Calculated properties

[HSE06 hybrid DFT] NaSmF4 (space group P1) (remark: 4f levels left out): calculated E_gap = 9.60 eV
[r2SCAN meta-GGA] B1 aluminium nitride: mass density = 4.14 g/cc, energy relative to the most stable decomposition products = 169 meV/atom, cohesion energy = 5.65 eV per atom [expt.: AlN (P63mc): cohesive energy 266 kcal/mol (atomization energy per formula unit); AlN (wurtzite, P63mc): density 3.27 g/cm³ (ceramic)]
[r2SCAN meta-GGA] tetragonal GdZnSn2 (space group P4/nmm): net spin moment = 0.00 μB/atom
[r²SCAN+rVV10] BaCa(CO3)2 (space group P321): modulus of rigidity (G) = 28 GPa, Young's modulus = 75 GPa
[r2SCAN meta-GGA] Zr2MnFe3 (space group P63/mmc), (11-20) surface: surface energy γ = 2.34 J m⁻²
[r2SCAN meta-GGA] monoclinic GaAl2Te3 (space group C2/m), neutral vacancy on the aluminum sublattice (V(Al)): change in total cell magnetization due to one vacancy = 0.00 μ_B
[r²SCAN+rVV10] tetragonal SrZnBi2 (space group I4/mmm), neutral vacancy on the bismuth sublattice (V(Bi)): change in total cell magnetization due to one vacancy = 0.00 μ_B
[the study of doping limits (r²SCAN+rVV10, against HSE06's band edges)] tetragonal Cu2BeGeTe4 (space group I-4): depth of the n-type pinning level below the bottom of the conduction band = 0.23 eV, EF − EV at the p-type doping limit = -0.18 eV, lower of the n-type and p-type doping limits = -0.18 eV
[r2SCAN meta-GGA] rhombohedral ordered Ba0.8Sr0.2HfO3 (01-15) surface (space group R-3m): surface energy γ = 1.24 J m⁻²
[r2SCAN meta-GGA] orthorhombic HfTi2N3 (space group Immm): incompressibility = 280 GPa
[r2SCAN meta-GGA] monoclinic BiCd2SbO6 (space group P21): formation energy from the elements = -1.42 eV per atom
[r²SCAN, against HSE06's band edges] tetragonal BaHfN2 (space group P4/nmm), vacancy on the nitrogen sublattice (V(N)): depth of the deepest CTL from the closest band edge = 1.10 eV
[r2SCAN meta-GGA] La4Al2O9 (space group P21/c), (011) surface: surface energy γ = 1.12 J m⁻²
[r2SCAN meta-GGA] triclinic CuGaGeS3 (space group P1), no spin: mass density = 3.82 g/cc, cohesion energy = 3.64 eV per atom
[r2SCAN meta-GGA] zinc orthosilicate phase II, neutral vacancy on the zinc sublattice (V(Zn)): change in total cell magnetization due to one vacancy = 2 μ_B
[HSE06 hybrid DFT] monoclinic Pb3(BO3)2 (space group C2/m): calculated minimum direct band gap = 3.90 eV
[r²SCAN+rVV10] tetragonal Sc11Ni4Cu9 (space group P4/mmm): incompressibility = 109 GPa
[r2SCAN meta-GGA] tetragonal RuCu2Zn5 (space group I4/mmm): formation energy from the elements = -0.14 eV per atom
[r²SCAN+rVV10] tetragonal ThSiS (space group I4/mmm): average volume per atom = 21.7 Å3/atom
[r2SCAN meta-GGA] KLiSmTaO5 (space group P4/nmm) (remark: 4f moments left out): net spin moment = 0.00 μB/atom
[r2SCAN meta-GGA] LiAuS (space group Fddd), neutral S vacancy: change in total cell magnetization due to one vacancy = 0.00 μ_B
[r2SCAN meta-GGA] tetragonal CdBe4Te5 (210) surface (space group I-4): surface energy γ = 0.37 J m⁻²
[DD-r²SCANH with spin-orbit coupling] NaCu7P16 (space group P1): calculated E_gap = 1.16 eV
[r2SCAN meta-GGA] monoclinic BiScSe3 (space group P21/m): mass density = 5.81 g/cc, energy relative to the most stable decomposition products = 29 meV/atom, cohesion energy = 3.95 eV per atom